Within HSE06 on r²SCAN geometries, an O atom (of a hydroxyl; neighbours Ga at 1.99 Å (which has 5 O), Zn at 2.25 Å (4 O), In at 2.28 Å (6 O); H at 1.003 Å; 1.0 Å from the defect) at interstitial H (charge +1; as a hydroxyl; nearest metals Zn at 2.3 Å, In at 2.4 Å, Ga at 2.6 Å, In at 2.6 Å and Ga at 2.8 Å) in amorphous In-Ga-Zn oxide (In:Ga:Zn = 1:2:1) (remark: such values missed their lab check; a learned potential made the glass) is found to have an oxygen-17 quadrupolar coupling C_Q of -4.55 MHz and an EFG asymmetry parameter η of 0.70.